Formula & Symmetry & System & Theory & Remark & Result \\
\hline
gas-phase InF$_3$···GeH$_4$ adduct formed prior to ligand exchange to InHF$_2$ and GeH$_3$F & - & multiplicity: singlet & ωB97X-D3(BJ) & - & entropy at 298 K and 1 bar relative to the separated reactants -105.9 J/(mol K); In-Ge distance (additional bond between the two reactants) 3.13 Å; In-Ge Mayer bond order (additional bond between the two reactants) 0.18; total Hirshfeld charge on the first reactant's atoms -0.22 e \\
Al(CH$_2$CHCH$_2$)(N(CH$_3$)$_2$) adsorbed at the Al-terminated (100) face of NiAl & - & - & rev-vdW-DF2 & - & Al-N bond length within the adsorbate 1.98 Å; C-N bond length within the adsorbate 1.48 Å \\
4H-silicon carbide & - & ($\mathrm{Ge_{Si}}$ + $\mathrm{V_{C}}$) complex, 4H polytype, charge -2, on the C site with 4 Si at 1.89 Å and the Si site with 4 C at 1.89 to 1.90 Å, atom: Si with 3 C at 2.05 to 2.14 Å, 2 Si at 2.47 Å and 1 Ge at 2.55 Å, 1.3 Å from the defect & DFT (r2SCAN) & - & Bader charge of Si (ground state) 1.83 e; change in the Bader charge of Si (from the perfect crystal) -0.93 e \\
rutile germanium dioxide & - & $\mathrm{Hg_{Ge}}$ defect, charge 0, spin 1, about D2h symmetry, nucleus: O with 3 Ge at 1.87 to 1.91 Å, 4.45 Å from the atom with the most spin, mean of 8 alike & r2SCAN on HSE06 geometries & in a test radical the isotropic part was over 25% off the all-electron value & isotropic ¹⁷O hyperfine coupling a -1.60 MHz; axial ¹⁷O hyperfine coupling b (A∥ = a + 2b) -1.48 MHz \\
V_Ga near the interface of Al$_2$O$_3$ with the (110) face of In$_{0.5}$Ga$_{0.5}$As & - & 1.0 Å into the In0.5Ga0.5As from interface 1, the upper (110) face of In0.5Ga0.5As against Al2O3, at a site bonded to 3 As + 1 O, Fermi level at the VBM of In0.5Ga0.5As, against α-Ga & DFT (r2SCAN) & one site in one model; includes a wider rearrangement of the stack; not checked against measurements & formation energy (charge 0) 2.24 eV; formation energy (charge -3) 3.35 eV \\
the gas-phase dissociative ionization e⁻ + Hf(iPr)(NMe2)3 → Hf(NMe2)3⁺ + iPr + 2 e⁻ & - & - & ωB97M-V//ωB97X-D3(BJ) & not checked against measurements & thermochemical threshold energy at 0 K 8.35 eV \\
amorphous In-Ga-Zn-O (In:Ga:Zn = 3:2:1) & - & In atom (neighbours O at 2.12, 2.13, 2.15, 2.19, 2.36 and 2.53 Å; nearest metal In at 3.02 Å; 4.49 Å from the defect) at an O vacancy with one H 3.1 Å away (charge 0; as H on metal; the missing O was bonded to 2 In and 2 Ga; the metals nearest to the vacant site are Zn at 2.2 Å, In at 2.2 Å, In at 2.3 Å, In at 2.5 Å and Ga at 3.6 Å) & HSE06 on r2SCAN geometries & not checked against measurements; a learned potential made the glass; it may ionize in a larger cell; this method's Ga and In couplings were 30 to 70% too small in two measured radicals; the isotropic part lacks core polarization; this form is never the stable one in HSE06 & isotropic ¹¹⁵In hyperfine coupling 152 MHz; principal ¹¹⁵In hyperfine value (smallest in size) 150 MHz; principal ¹¹⁵In hyperfine value (middle in size) 151 MHz; principal ¹¹⁵In hyperfine value (largest in size) 155 MHz \\
amorphous form of Ga$_2$O$_3$ & - & Ga atom (neighbours O at 1.81, 1.84 and 1.87 Å; H at 1.60 Å; nearest metal Ga at 3.04 Å; 1.6 Å from the defect) at an O vacancy holding two H (charge +2; as one H on metal and a hydroxyl; the missing O was bonded to 3 Ga; nearest metals Ga at 1.8 Å, Ga at 1.9 Å, Ga at 2.3 Å, Ga at 3.0 Å and Ga at 3.7 Å) & HSE06 ΔSCF on r2SCAN geometries & not checked against measurements; a learned potential made the glass; without the cell's charged background, about 0.2 eV higher per unit of positive charge & core-level Ga 2p binding-energy shift (relative to its element's mean in the defect-free film) 0.49 eV \\
amorphous form of In$_2$O$_3$ & - & O atom (bonded to 4 In; 3.93 Å from the defect) at interstitial H (charge +1; as a hydroxyl; nearest metals In at 2.6 Å, In at 2.7 Å, In at 3.1 Å, In at 3.3 Å and In at 3.4 Å) & DFT (r2SCAN) & not checked against measurements; a learned potential made the glass; includes a lasting rearrangement of the glass; without the cell's charged background, about 0.2 eV higher per unit of positive charge; with the core hole its sign may differ & initial-state O 1s binding-energy shift (relative to its element's mean in the defect-free film) -0.11 eV; initial-state O 1s binding-energy shift (relative to the same atom without the defect) -0.09 eV \\
platinum & Fm$\bar{3}$m & substitutional Be solute on the Pt site at a coherent (111) twin boundary & DFT (r2SCAN) & - & Bader charge of Be (on the site nearest the fault plane) 1.62 e; distance from Be to its nearest atom (on the site nearest the fault plane) 2.708 Å; Bader charge of Be (far from the fault) 1.63 e; distance from Be to its nearest atom (far from the fault) 2.70 Å; relaxation volume (far from the fault) -5.1 Å³ \\
amorphous In-Ga-Zn-O (In:Ga:Zn = 2:1:2) & - & O atom (bonded to 2 In and 1 Ga; 3.83 Å from the defect) at interstitial H (charge +1; as a hydroxyl; nearest metals Ga at 2.4 Å, Zn at 2.4 Å, Ga at 2.9 Å, Zn at 3.0 Å and In at 3.3 Å) & LAK on r2SCAN geometries & such values missed their lab check; a learned potential made the glass & quadrupole coupling C_Q of ¹⁷O 5.43 MHz \\
alpha-alumina & - & ($\mathrm{Y_{Al}}$ + $\mathrm{O_{i}}$) complex, global-minimum configuration found for each charge state & hybrid DFT (HSE06) & the supercell may bias an open shell's anisotropy; not checked against measurements & change in formation energy at a hydrostatic volume change of -1.5% (charge +1, Fermi level at the valence band top) 533 meV; change in formation energy at a hydrostatic volume change of +1.5% (charge +1, Fermi level at the valence band top) -521 meV; change in formation energy at -2% biaxial strain in the (001) plane (charge +1, Fermi level at the valence band top) 1419 meV; change in formation energy at +2% biaxial strain in the (001) plane (charge +1, Fermi level at the valence band top) -1140 meV; change in formation energy at -1% strain under uniaxial stress along [100] in the most favourable orientation (charge +1, Fermi level at the valence band top) 192 meV; change in formation energy at +1% strain under uniaxial stress along [100] in the most favourable orientation (charge +1, Fermi level at the valence band top) -239 meV \\
monoclinic zirconia & P2$_1$/c & $\mathrm{Ga_{Zr}}$ defect, charge +1, spin 1, about C1 symmetry, nucleus: Ga with 5 O at 1.89 to 2.13 Å, part of the defect, 2.13 Å from the atom with the most spin & DD-PBE0 on HSE06 geometries & a lower, rearranged state exists & quadrupole coupling eQVzz/h of ⁶⁹Ga 24.7 MHz; net spin on the atom (in its Voronoi cell) -0.009 electrons \\
Ti(N(CH3)2)2Cl2 adsorbed on Al-terminated γ-TiAl(110) precovered with 7.3 CH3 per nm² & - & lateral cell area: 1.37 nm² & r2SCAN+rVV10//rev-vdW-DF2 & the same calculation in rev-vdW-DF2 missed its lab check on clean surfaces; the surface itself rearranges; the layer rearranges into a lower form than its reference; an adsorbed state may be short-lived; the slab's lower magnetic state isn't used; it binds differently on the clean surface & change in adsorption energy from the clean surface (positive if weaker) 1.98 eV \\
second intermediate in the aqueous cleavage of the Zn-O bond of Zn(OH)(H2O)2-OZn(OH)(H2O)2 (a cluster model of an oxide of In, Ga, Zn or Sn, such as IGZO or ITO) by H2PO4⁻ & - & 3 further explicit waters, etchant at 1 mol/L, a path on which the metal first binds the new group; at this point: with the bond whole and a new group other than water on the metal & B3LYP-D4/C-PCM & - & Zn-O distance (bond to the leaving group) 2.356 Å \\
oxidation of the Si-Si bond in the silicon cluster model SiH$_2$(SiH$_3$)-SiH$_3$ by aqueous H$_2$O$_2$/HCl & - & 3 more explicit waters, c(etchant) = 1 mol/L, etchant preassembled, oxidation in one step & r2SCAN-D4/SMD//B3LYP-D4 & this method missed its lab check; the change with temperature is unreliable; another saddle is lower in this method & log10 of the Eyring rate per bond in s⁻¹ (80 °C, 1 mol/L of preassociated etchant) -3.5 \\
amorphous In-Ga-Zn-O (In:Ga:Zn = 2:3:1) & - & O atom (bonded to 2 Ga and 1 Zn; 2.74 Å from the defect) at an O vacancy holding one H (charge -1; as H on metal; the missing O was bonded to 3 In; nearest metals In at 1.8 Å, In at 2.3 Å, In at 2.5 Å, Zn at 2.9 Å and Ga at 3.0 Å) & DFT (r2SCAN) & such values missed their lab check; a learned potential made the glass; metals trap two of the electrons, and in HSE06 such forms are almost never as stable as charge +1 & quadrupole coupling C_Q of ¹⁷O 4.68 MHz; field-gradient asymmetry η 0.50 \\
amorphous indium gallium oxide with an atomic In:Ga ratio of 1:5 & - & O atom (bonded to 3 Ga at 1.88 to 1.95 Å), defect-free, melt-quenched sample 6 & HSE06 on r2SCAN geometries & such values missed their lab check; a learned potential made the glass & quadrupole coupling C_Q of ¹⁷O 6.24 MHz \\
interstitial O near SiO$_2$ on the (0001)/(000-1) faces of 4H-SiC, model 3 & - & 5.6 Å into the 4H-SiC from interface 1, the Si face, (0001), of 4H-SiC against SiO2, bonded to 1 C + 2 Si at charge +2, bonded to 4 Si at charge -2, Fermi level at the VBM of 4H-SiC, against O2 molecules & HISS & one site in one model; a charge may be bound only by the small cell; not checked against measurements & formation energy (charge -1) 4.84 eV \\
CH$_3$CH(CH$_3$)NCHCH$_3$ adsorbed on the (10$\bar{1}$1) facet of Ni$_2$Al$_3$ with Al as the terminating layer & - & - & optB88-vdW//rev-vdW-DF2 & the same calculation in rev-vdW-DF2 missed its lab check on binding energies & harmonic free energy of adsorption at 10 Pa (200 °C) -0.91 eV; harmonic free energy of adsorption at 10 Pa (300 °C) -0.61 eV; harmonic free energy of adsorption at 10 Pa (400 °C) -0.32 eV \\
clean aluminum (111) surface & - & ordered monolayer of the phosphonic acid C4H11O3P (R-PO(OH)2 → RPO3* + H2, R = butyl), molecules packed at 3.63 per nm², 1 to a cell & BEEF-vdW on rev-vdW-DF2 geometries & not checked against measurements; a thicker slab binds a little more weakly & reaction energy per molecule (from the uncoated surface and the gas, negative if favourable) -3.30 eV \\
vanadium nitride & P$\bar{6}$m2 & $\mathrm{K_{V}}$ defect & DFT (r2SCAN) & not checked against measurements; a structure wasn't relaxed in its final electronic state & solution energy (against bulk K and bulk V) 9.92 eV \\
reaction Co(tmeda)Cl$_2$* + Si* → Co(tmeda)Cl* + SiCl* on Co(0001) & - & tmeda: tetramethylethylenediamine & harmonic transition-state theory on optB88-vdW//rev-vdW-DF2 & the same calculation in rev-vdW-DF2 missed its lab check on barriers; a pose with a barely broken bond is lower; close to its periodic image, so may depend on the cell's size; only an estimate, as no saddle converged; further bonds break past the saddle & log10 of the backward rate constant in s⁻¹ (300 °C, per site at unit coverages) 9.1 \\
clean (101) facet of anatase-phase TiO$_2$ & - & ordered monolayer of the thiol C6HF5S (R-SH → RS* + H*, R = pentafluorophenyl, H* on a surface anion) & BEEF-vdW on rev-vdW-DF2 geometries & this kind of calculation missed its lab check & packing density with the lowest energy per molecule (out of 2.07, 2.58 and 3.45) 2.58 molecules/nm² \\